{"formula": "AgCu3O4", "sg": "P42/m", "xc": "r2SCAN meta-GGA", "G [GPa]": 19.9, "elastic modulus (E) [GPa]": 57.0, "Poisson's ratio (μ)": 0.43, "density [g cm⁻³]": 6.71, "B [GPa]": 137, "universal anisotropy index (5G_V/G_R + K_V/K_R − 6)": 7.0}
{"formula": "MgInCr4Se8", "sg": "F-43m", "xc": "r2SCAN meta-GGA", "G [GPa]": 23.8, "elastic modulus (E) [GPa]": 63.7, "Poisson's ratio (μ)": 0.34, "density [g cm⁻³]": 5.13, "B [GPa]": 65.6, "universal anisotropy index (5G_V/G_R + K_V/K_R − 6)": 1.3}
{"formula": "ZnAuSb", "sg": "F-43m", "xc": "r2SCAN meta-GGA", "G [GPa]": 12.7, "elastic modulus (E) [GPa]": 36.3, "Poisson's ratio (μ)": 0.43, "density [g cm⁻³]": 9.80, "B [GPa]": 88.3, "universal anisotropy index (5G_V/G_R + K_V/K_R − 6)": 0.79}
{"formula": "YCu3O6H6Cl3", "sg": "P-3m1", "xc": "r2SCAN meta-GGA", "G [GPa]": 28.8, "elastic modulus (E) [GPa]": 75.4, "Poisson's ratio (μ)": 0.31, "density [g cm⁻³]": 3.66, "B [GPa]": 65.2, "universal anisotropy index (5G_V/G_R + K_V/K_R − 6)": 0.71}
{"formula": "Ir3CoV4", "sg": "I4/mmm", "xc": "r2SCAN meta-GGA", "G [GPa]": 113, "elastic modulus (E) [GPa]": 295, "Poisson's ratio (μ)": 0.30, "density [g cm⁻³]": 13.1, "B [GPa]": 248, "universal anisotropy index (5G_V/G_R + K_V/K_R − 6)": 0.82}
{"formula": "Pd2TaTe3", "sg": "P21/m", "xc": "r²SCAN+rVV10", "G [GPa]": 20.5, "elastic modulus (E) [GPa]": 52.0, "Poisson's ratio (μ)": 0.27, "density [g cm⁻³]": 8.74, "B [GPa]": 32.0, "universal anisotropy index (5G_V/G_R + K_V/K_R − 6)": 2.0}
{"formula": "La6BiSb2Se3", "sg": "C2/m", "xc": "r²SCAN+rVV10", "G [GPa]": 35.6, "elastic modulus (E) [GPa]": 90.1, "Poisson's ratio (μ)": 0.27, "density [g cm⁻³]": 6.66, "B [GPa]": 64.5, "universal anisotropy index (5G_V/G_R + K_V/K_R − 6)": 1.9}
{"formula": "Hf5Si4", "sg": "P41212", "xc": "r2SCAN meta-GGA", "G [GPa]": 95.0, "elastic modulus (E) [GPa]": 236, "Poisson's ratio (μ)": 0.24, "density [g cm⁻³]": 10.5, "B [GPa]": 153, "universal anisotropy index (5G_V/G_R + K_V/K_R − 6)": 0.03}